Computed values

Within r2SCAN meta-GGA, Li13Mg8Cu15Sb4 in P-3m1 is found to have a net magnetic moment of 0.00 μB/atom.
Within DFT (PBE), Ag3Na3Sb2 in R-3m, rhombohedral is found to have a net magnetic moment of 0.00 μB/atom.
IrPtSe4 in P2/m, monoclinic was studied in optB86b-vdW, where its net magnetic moment equals 0.00 μB/atom.
Within r2SCAN meta-GGA, Lu2NiSn6 in Cmmm, orthorhombic is found to have a net magnetic moment of 0.00 μB/atom.
Within DFT (PBEsol), Li3AlF6 in R3 is found to have a net magnetic moment of 0.00 μB/atom.
Within r2SCAN meta-GGA, PdTe4Y5 in R-3m, rhombohedral is found to have a net magnetic moment of 0.00 μB/atom.
Within r2SCAN meta-GGA, Ba5O6 in I4mm, tetragonal is found to have a net magnetic moment of 0.00 μB/atom.
Within DFT-LDA, LiCuAl in Pnma is found to have a net magnetic moment of 0.00 μB/atom.